Computed values

r²SCAN+rVV10 shifted to the HSE06 gap predicts that KGdZnTe3 [Cmcm] has a refractive index extrapolated to infinite wavelength of 2.60, an electronic contribution to the dielectric constant of 6.79, an index of refraction at 589 nm of 2.94, a long-wavelength birefringence of 0.151, an optical anisotropy Δn (589 nm) of 0.316 and an E_onset (direct absorption, α = 1/μm) of 2.30 eV. r²SCAN+rVV10 shifted to the HSE06 gap gives C₇H₆ClN₅Zn [No. 9] a refractive index extrapolated to infinite wavelength of 1.73, an electronic contribution to the dielectric constant of 2.99, an index of refraction at 589 nm of 1.76, a long-wavelength birefringence of 0.164, an optical anisotropy Δn (589 nm) of 0.183 and an Abbe value of 30. r²SCAN shifted to the HSE06 gap predicts that CaF₅Ga [No. 15] has a refractive index extrapolated to infinite wavelength of 1.41, an electronic contribution to the dielectric constant of 2.00, an index of refraction at 589 nm of 1.42, a long-wavelength birefringence of 0.007, an optical anisotropy Δn (589 nm) of 0.007 and an Abbe value of 100. r²SCAN+rVV10 shifted to the HSE06 gap predicts that NaSCN·2H₂O [No. 15] has a refractive index extrapolated to infinite wavelength of 1.67, an electronic contribution to the dielectric constant of 2.78, an index of refraction at 589 nm of 1.70, a long-wavelength birefringence of 0.370, an optical anisotropy Δn (589 nm) of 0.410 and an Abbe value of 30.